First-principles data

Ba3ZrTi2O9 (space group P4mm); GGA-PBE; theoretical band gap: 1.8 eV
α-quartz-type gallium orthoarsenate, uniaxial strain ∥ [11-20]: -0.8%; SevenNet-0 (machine-learned potential); energy relative to the unstrained cell: 0.124 meV/atom; uniaxial stress, positive in tension: -0.340 GPa